Task: estimate the r2SCAN result for an O atom (bonded to 2 In and 1 Ga; 1.85 Å from the defect) at an O vacancy holding two H (charge +2; as one H on metal and a hydroxyl; the missing O was bonded to 2 In and 2 Ga; nearest metals Ga at 1.8 Å, In at 2.0 Å, Ga at 2.4 Å, In at 2.6 Å and In at 3.7 Å) in amorphous InGaZnO4 (cooled at 270 K/ps) (remark: not checked against measurements; a learned potential made the glass; without the cell's charged background, about 0.2 eV higher per unit of positive charge; with the core hole its sign may differ).
Answer: initial-state O 1s binding-energy shift (relative to its element's mean in the defect-free film) 0.29 eV and initial-state O 1s binding-energy shift (relative to the same atom without the defect) 0.40 eV

Task: estimate the rev-vdW-DF2//r2SCAN+rVV10 result for the reaction SiMe3(NHSiMe3) → SiMe3* + NHSiMe3* (SiMe3(NHSiMe3) = hexamethyldisilazane) on bare Ru(0001) (1.01 nm² cell) (remark: not checked against measurements).
Answer: reaction energy (from the separated reactants to the adsorbed products) -1.60 eV